| crystal | case | method | remark | integrated s spin density within the atom's PAW sphere [electrons] | p contribution to the atom's net spin in its projector augmented-wave (PAW) sphere [electrons] | atomic d spin population ρd within the PAW radius [electrons] |
|---|---|---|---|---|---|---|
| melt-quenched amorphous InGaZnO4 (quench rate 3 K/ps) | Ga atom (neighbours O at 1.81, 1.85 and 1.94 Å; nearest metal Zn at 2.99 Å; 1.82 Å from the defect) with the most spin in its sphere at an O vacancy (charge +1; the missing O was bonded to 1 In, 1 Ga and 2 Zn; nearest metals Ga at 1.8 Å, Zn at 2.1 Å, Zn at 2.5 Å, In at 2.6 Å and Ga at 3.5 Å) | r2SCAN | a learned potential made the glass; it may ionize in a larger cell; this form is never the stable one in HSE06 | 0.070 | 0.075 | 0.011 |